According to rev-vdW-DF2, Si substituting for one Ti atom 0.2 Å below the (100) surface of TiN has a h_Si above the clean-surface top atomic plane of -0.18 Å, an off-centre displacement of the silicon atom of 0.01 Å, a shortest d(Si–N) of 1.84 Å, a q_Bader(Si) of 2.56 e and a largest shift in a host atom's position of 0.14 Å.